First-principles data

Calculations on the reaction HCHO* → HCO* + H* on Ru(0001) precovered with 3.1 Me-amd per nm² (1.59 nm² cell, Me-amd: N,N'-dimethylacetamidinate) with optB88-vdW//rev-vdW-DF2 (remark: the same calculation in rev-vdW-DF2 missed its lab check on clean surfaces' barriers; the clean surface's cell may differ in width) yield a coverage-induced shift of the transition-state energy from its clean-surface value, both relative to the gas phase of 0.11 eV. With RPBE//rev-vdW-DF2, we obtain for the formation of 2 H* from surface-bound H2 on the (110) facet of Mo with PF3 already adsorbed at an areal density of 3.6 nm⁻² (1.12 nm² cell) (remark: the clean surface's value is doubtful) a coverage-induced shift of the transition-state energy from its clean-surface value, both relative to the gas phase of 0.06 eV. Calculations on HCOOH* dissociation to CHOH* and O* on the Rh(211) surface with 1.7 preadsorbed EtCp ligands per nm² (1.78 nm² cell) with rev-vdW-DF2 (remark: this method missed its lab check on clean surfaces' barriers; the clean surface's cell may differ in width) yield a coverage-induced shift of the transition-state energy from its clean-surface value, both relative to the gas phase of -0.05 eV. Calculations on the reaction IrCp(CO)2* → IrCp(CO)* + CO* on Ir(111) precovered with 1.2 (Cp) per nm² (1.61 nm² cell) with optB88-vdW//rev-vdW-DF2 (remark: the same calculation in rev-vdW-DF2 missed its lab check on clean surfaces' barriers; it binds differently on the clean surface) yield a coverage-induced shift of the transition-state energy from its clean-surface value, both relative to the gas phase of 0.29 eV.